DFT results

Task: estimate the r2SCAN ΔSCF on r2SCAN+rVV10 geometries result for an N atom (in C12H33N4Zr; bonded to H, 2 C and Zr; donating an H bond to O) of reacted Zr(NEtMe)4 (turned into C12H33N4Zr (with H from the slab, on O)) on β-Si3N4(0001) slab terminated by 6.0 OH and 6.0 NH per square nanometer of surface (adsorbate coverage of 0.67 per nm²) (remark: its lab check passed, but had no case like this; the surface is metastable, as it has a lower form; other products may be lower).
Answer: core-level N 1s binding energy (from the vacuum level of the adsorbate-free surface, calibrated to one measured line) 405.46 eV, core-level N 1s binding-energy shift (relative to the substrate's own line) 2.64 eV, initial-state part of the N 1s shift (relative to the substrate's own line) 1.87 eV and final-state (screening) part of the N 1s shift (relative to the substrate's own line) 0.77 eV